Simulation summary

Q: What does DFT (r2SCAN) give for Al on Pb's site in Pb2ZrTiO6 (space group R3m) (on the 3a site with 9 O neighbours at a mean 2.77 Å)?
A: The unpaired electrons (charge +1) is 0.0 and the unpaired electrons (charge 0) is 1.

Task: estimate the scalar-relativistic Hartree-Fock result for the H–Si pair (neutral atoms, isolated) (lowest electronic state found, relative to the separate atoms) (remark: not checked against measurements).
Answer: interaction energy (0.05 Å apart) 2940.0 eV, interaction energy (0.07 Å apart) 1895.4 eV, interaction energy (0.1 Å apart) 1145.9 eV, interaction energy (0.125 Å apart) 812.4 eV, interaction energy (0.15 Å apart) 600.7 eV and interaction energy (0.2 Å apart) 358.7 eV

Task: estimate the RPBE//rev-vdW-DF2 result for the reaction Ta(N(CH3)2)5(g) + 4 [Al(CH3)2Cl]2(g) + 2 H2(g) → Al3Ta(s) + Al(CH3)3(g) + 4 Al(CH3)Cl2(g) + 5 CH3NCH2(g) + 9 CH4(g) (remark: this method missed its lab check, putting depositions too far uphill).
Answer: electronic reaction energy 2.07 eV, reaction free energy with each gas at 1 bar (200 °C) -6.59 eV, reaction free energy with each gas at 1 bar (300 °C) -8.29 eV and reaction free energy with each gas at 1 bar (400 °C) -9.97 eV

Task: estimate the optB88-vdW//r²SCAN+rVV10 result for the reaction C2H3O2* → C2H3O* + O* at a full inhibitor layer of acetic acid (bound by AcOH → C2H3O2* + ½ H2; 7.4 per nm²) on bare W(110) slab (1.48 nm² cell) (remark: r2SCAN+rVV10 missed its lab check on layers' densities and losses; the products may lie far above their lowest places).
Answer: reaction energy (to the adsorbed products) 1.96 eV